Calculated properties

compound; symmetry; system; method; remark; result
AgZn₂GaS₄ (100); I-42m, #121; film 13.7 angstroms in thickness; DFT-HSE06; -; "mean nearest-neighbour distance 2.289 Å; slab thickness between the outermost nuclei 14.03 Å; smallest interatomic separation 2.180 Å"
La₂Sc₂Ge₂N; I4/mmm, #139; neutral lanthanum-on-scandium antisite defect, 35-atom simulation cell, with respect to the elemental phases; DFT-PBEsol; -; formation enthalpy 1.9 eV
Pb₂Sn₄TeSSe₄; Cmmm, #65; -; DFT-PBEsol; doubtful: the cell and its end members may not have kept one structure; ΔE_mix vs. I4/mmm PbSn₂SSe₂ and I4/mmm PbSn₂TeSe₂ 12.44 meV atom⁻¹
PtCu5Zn6; Immm; (001) surface, 11.5 Å film; DFT-PBEsol; -; DOS within ~0.2 eV of E_F 0.351 states/eV per atom